Calculated properties

HSE06@PBE gives the (112̄0) surface of Mg₂SSe (R3̄m, rhombohedral) (7.5 Å slab) an ionization energy of 5.76 eV. DFT-PBE predicts that a sheet of PbO (Pmn21) (4 layers) has an ionization energy of 4.51 eV.